DFT results

compound	space group	system	theory	remark	defect formation energy [eV]
tetragonal ordered Sn0.5Ge0.25Si0.25	P-4m2, tetragonal	neutral Si antisite on the Ge site (Si_Ge), 32 atoms per supercell, pure elements as reference	GGA-PBEsol	-	0.22
trigonal Al3As2Sb	P3m1, trigonal	neutral As antisite on the Sb site (As_Sb) (site 2 of 2), 36 atoms per supercell, pure elements as reference	PET-OMat-S (machine-learned potential)	-	-0.85
AgInTe2	R-3m	neutral Te-on-In antisite, 28-atom cell, from the pure elements	optB88-vdW	doubtful: it includes the strain energy of another functional's geometry	0.78
tetragonal PbTiO2S	P4mm, tetragonal	neutral S vacancy (V_S), 30 atoms per supercell, pure elements as reference	SevenNet-0 (machine-learned potential)	-	1.95